First-principles data

r²SCAN run on InNSc (P4/nmm) finished: volume = 16.9 Å³ per atom